Calculated properties

r²SCAN ΔSCF on r²SCAN+rVV10 geometries predicts that a surface W atom (bonded to 10 W, and to C and In of the adsorbate; level with the adsorbate-free surface's top heavy atom) beside the adsorbed product of the step InMe3 → InMe2* + Me* on W(110) (clean surface) (surface coverage 0.88 nm⁻²) (remark: its lab check passed, but had no case like this; the product may have lower forms) has a W 4f7/2 core-level binding energy relative to E_F (calibrated against one experimental peak) of 31.25 eV, a tungsten 4f7/2 core-electron binding energy shift (ΔCEBE) from the same level in the substrate of -0.14 eV, a W 4f7/2 CLS in the initial-state approximation, relative to the substrate peak of -0.01 eV and a core-hole screening contribution to the W 4f7/2 BE shift relative to the substrate signal of -0.13 eV.